Calculated properties

crystal  symmetry  case  theory  result
Zr5Co  P4/mmm  -  r2SCAN+rVV10  cell volume per atom 20.5 Å^3/atom
HfMo3C2N2  P-3m1  on the lattice of NbMo3C2N2  DFT (LDA)  density of states N(E) averaged over approximately EF ± 0.2 eV 0.235 states/eV per atom